First-principles data

- YPdAl$_{2}$ in Cmcm, no. 63, (0 1 0) surface: RPBE DFT-RPBE adsorption energy E$_{ad}$ of molecularly adsorbed N$_{2}$ -0.91 eV
- TcAuAl$_{2}$ in P4/mmm, no. 123, (1 1 1) surface: RPBE DFT-RPBE adsorption energy E$_{ad}$ of molecularly adsorbed N$_{2}$ -0.71 eV
- W$_{2}$MoReC$_{4}$ in P3m1, no. 156, (10$\bar{1}$0) surface: RPBE DFT-RPBE adsorption energy E$_{ad}$ of molecularly adsorbed N$_{2}$ -0.80 eV
- CaAuAl$_{2}$ in Cmcm, no. 63, (0 1 0) surface: RPBE DFT-RPBE adsorption energy E$_{ad}$ of molecularly adsorbed N$_{2}$ -0.19 eV
- Lu$_{2}$Ru$_{2}$Al in C2/c, no. 15, (1 1 $\bar{1}$) surface: RPBE DFT-RPBE adsorption energy E$_{ad}$ of molecularly adsorbed N$_{2}$ -0.99 eV
- OsRh$_{2}$Ir$_{2}$ in C2/m, no. 12, (1 1 2) surface: RPBE DFT-RPBE adsorption energy E$_{ad}$ of molecularly adsorbed N$_{2}$ -0.36 eV
- NdCoC$_{2}$ in Amm2, no. 38, (1 1 1) surface: RPBE DFT-RPBE adsorption energy E$_{ad}$ of molecularly adsorbed N$_{2}$ -0.91 eV
- CaCuAl$_{2}$ in Cmcm, no. 63, (0 1 0) surface: RPBE DFT-RPBE adsorption energy E$_{ad}$ of molecularly adsorbed N$_{2}$ -0.20 eV